Simulation summary

Task: estimate the HSEsol result for SrPbHf2O6 in P4/mmm.
Answer: calculated bandgap 4.5 eV

Q: What does r2SCAN meta-GGA give for tungsten trisulphide in #191?
A: The mean atomic volume is 28 Å³ per atom.